{"compound": "Eu3TcO6", "space_group": "R-3", "method": "r²SCAN", "density of states at the Fermi level [per eV per atom]": 1.09}
{"compound": "C8H7BrO4", "space_group": "P21/c", "method": "r2SCAN+rVV10", "m*_h (22° off [10−1]) [m_e]": 3.5, "m*_h (26° off [101]) [m_e]": 6.1, "m_h* along b [m_e]": 14}
{"compound": "In1 Ir2 Y3", "space_group": "P4/mmm, tetragonal", "method": "r²SCAN", "width of the hyperbolic region [eV]": 0.00, "mean interband ε″ (800–2500 nm)": 32}
{"compound": "Ta3PdAu", "space_group": "I4mm", "method": "r²SCAN", "imaginary part of the dielectric constant due to interband transitions at 3 eV": 20, "imaginary part of the dielectric constant due to interband transitions at 5 eV": 12}
{"compound": "Ag1 Pd1 Sn2 Sr1", "space_group": "I-4m2, tetragonal", "method": "r²SCAN", "unscreened Drude plasma energy [eV]": 5.41, "lowest unscreened intraband plasma energy over electric-field directions [eV]": 5.01, "lowest bulk plasmon energy [eV]": 11.96, "quasi-static Q_LSPR (−ε_1/ε_2) at 633 nm": 0.46, "α_s (opaque sample) [%]": 42, "visible light transmission (VLT) through a 10 nm film [%]": 48}
{"compound": "Ga2TeSeS", "space_group": "Cc", "method": "r2SCAN+rVV10", "energy separation ΔE to the next valence band [eV]": 0.14}
{"compound": "Li1 Mn1 Na1 Se2", "space_group": "P3m1, trigonal", "method": "r²SCAN", "electric field gradient V_zz at Na [×10²¹ V/m²]": -0.023, "EFG asymmetry (Na)": 0.06, "Na quadrupolar coupling magnitude [MHz]": 0.059, "maximum sodium nuclear quadrupole resonance (NQR) frequency [MHz]": 0.029, "electric field gradient V_zz at Li [×10²¹ V/m²]": 0.113, "EFG asymmetry (Li)": 0.00}
{"compound": "In2 Ti5 W1", "space_group": "I4/mmm, tetragonal", "method": "r²SCAN", "formation energy from the elements [eV/atom]": -0.2}